Calculated properties

harmonic transition-state theory on RPBE//rev-vdW-DF2 run on decomposition of AlI3* to AlI2* + I* over Al/Rh-terminated RhAl(110) in the presence of coadsorbed PF3 (3.0 nm⁻²), 1.01 nm² cell (remark: a bond is so stretched that an adsorbate may be little more than its pieces; an adsorbed state may be short-lived; it may split as it lands; the layer rearranges into a higher form than its reference, and a lower one may exist; no saddle, as the path falls straight to the products; may be too fast, as any rise to the separated fragments isn't counted) finished: log10 of the forward rate constant in s⁻¹ (200 °C) = 10.6, log10 of the forward rate constant in s⁻¹ (300 °C) = 11.0, log10 of the forward rate constant in s⁻¹ (400 °C) = 11.2
harmonic transition-state theory on RPBE//rev-vdW-DF2 run on the reaction N2O* → N2* + O* on Ru(0001) precovered with 1.3 cod per nm², 1.59 nm² cell, cod: 1,5-cyclooctadiene finished: log10 of the forward rate constant in s⁻¹ (200 °C) = 12.8, log10 of the forward rate constant in s⁻¹ (300 °C) = 12.9, log10 of the forward rate constant in s⁻¹ (400 °C) = 13.0, log10 of the backward rate constant in s⁻¹ (300 °C, per site at unit coverages) = -14.1, log10 of the reaction probability per collision from the gas (300 °C, if the layer doesn't block it) = -2.3
harmonic transition-state theory on rev-vdW-DF2 run on the reaction CoCp(CO)2* → Co(cyclo[CCHCHCHCH])(CO)2* + H* on Co/Si-terminated CoSi(100) precovered with 5.1 CH3 per nm², 1.56 nm² cell (remark: this method missed its lab check on clean surfaces' barriers; may be too fast, as any rise to the separated fragments isn't counted) finished: log10 of the forward rate constant in s⁻¹ (200 °C) = 11.9, log10 of the forward rate constant in s⁻¹ (300 °C) = 12.0, log10 of the forward rate constant in s⁻¹ (400 °C) = 12.1, log10 of the reaction probability per collision from the gas (300 °C, if the layer doesn't block it) = 0.0
harmonic transition-state theory on rev-vdW-DF2 run on reaction Rh(acac)(cod)* → Rh(acac)* + cod* on Rh(211) precovered with 7.3 CO per nm², 1.78 nm² cell, acac: acetylacetonate, cod: 1,5-cyclooctadiene (remark: this method missed its lab check on clean surfaces' barriers; DFT didn't follow the whole path; may be too fast, as any rise to the separated fragments isn't counted) finished: log10 of the forward rate constant in s⁻¹ (200 °C) = -16.3, log10 of the forward rate constant in s⁻¹ (300 °C) = -11.2, log10 of the forward rate constant in s⁻¹ (400 °C) = -7.6, log10 of the reaction probability per collision from the gas (300 °C, if the layer doesn't block it) = -13.5